* Sc₂Pt₃Al [R-3m, #166]: r²SCAN cell length a 5.404 Å, unit-cell edge length c 12.03 Å
* Hf₂WTiC₄ [R3m, #160], P(C) (next to 3 Hf and 3 W), site fraction 1/16: HSE D(E) averaged from about 0.4 eV below to about 0.4 eV above EF 0.143 states/eV per atom
* Cu2ZnSiO4 [C2/m], S substituting for O (4-fold site), 1 in 16: GGA-PBEsol energy of substitution 3.43 eV
* ZrS₂IBr [P-1, #2]: TM harmonic average of the effective mass of holes over crystal directions 2.048 m_0
* TaNbC₂ [P2/m, #10]: GGA-PBEsol D(E) averaged from about 0.4 eV below to about 0.4 eV above EF 0.329 states/eV per atom
* V4CuAgGa2 [Pm]: HSE12s D(E) averaged from about 0.4 eV below to about 0.4 eV above EF 0.390 states/eV per atom
* LaCN₂F [Cmcm, #63], Ti(La), site fraction 1/6: MACE-MPA-0 (machine-learned potential) energy of substitution 4.03 eV
* MgY2S3, (100) film, about 8 Å thick ({110} on the underlying cubic axes): HSE work function φ 2.88 eV
* Mg₄ZrTiO₈ [P-1, #2]: r²SCAN formation energy -3.17 eV atom⁻¹
* VFe3Mn2Ge2N2 [Fmm2]: r²SCAN (remark: doubtful: it includes the strain energy of another functional's geometry) formation energy -0.17 eV atom⁻¹
* CsNa₂H₃ [Immm, #71], neutral V(Cs), supercell of 30 atoms: r2SCAN+D4 computed largest eigenvalue gap in the neighborhood of the Fermi level 3.717 eV, computed HOMO-LUMO gap 0.000 eV
* LiN3 [C2/m]: BLYP+D3 (remark: doubtful) harmonic average of the effective mass of holes over crystal directions 2.012 m_0